- substitutional P on the Al site at the Σ5(310)[001] symmetric tilt grain boundary of CsCl-type NiAl, GB solute coverage = 3.86 atoms nm⁻²: LAK + Landauer transport (remark: the same calculation in r2SCAN missed its lab check on pure metals' clean boundaries; the solute changed the boundary's structure; may not be converged) change in specific resistance relative to the clean grain boundary 0.449 fΩ m², RA product 1.04 fΩ m², mean electron reflectance 51.0 %, Landauer–Büttiker conductance per unit area 0.4887 ×10¹⁵ S/m²
- S at the Σ3 STGB (boundary plane (111), tilt axis [1-10]) in bcc Mo, solute in interstitial positions, 1.45 per nm² of boundary area: r2SCAN + Landauer transport (remark: this method missed its lab check on pure metals' clean boundaries; may not be converged) change in specific resistance relative to the clean grain boundary 0.055 fΩ m², RA product 0.841 fΩ m², mean electron reflectance 50.5 %, Landauer–Büttiker conductance per unit area 0.5997 ×10¹⁵ S/m²
- C-decorated Σ7(321)/[-111] STGB in bcc-W, solute in interstitial positions, 5.32 per nm² of boundary area: PBEsol + Landauer transport (remark: the same calculation in r2SCAN missed its lab check on pure metals' clean boundaries; the solute changed the boundary's structure; may not be converged) change in specific resistance relative to the clean grain boundary 0.44 fΩ m², RA product 1.55 fΩ m², mean electron reflectance 58.5 %, Landauer–Büttiker conductance per unit area 0.3788 ×10¹⁵ S/m²
- hcp-Ru Σ7 (0001) twist GB with H at the boundary, solute in interstitial positions, 0.75 per nm² of boundary area: PBEsol + Landauer transport (remark: the same calculation in r2SCAN missed its lab check on pure metals' clean boundaries; may not be converged) change in specific resistance relative to the clean grain boundary 0.003 fΩ m², RA product 0.628 fΩ m², mean electron reflectance 51.3 %, Landauer–Büttiker conductance per unit area 0.8167 ×10¹⁵ S/m²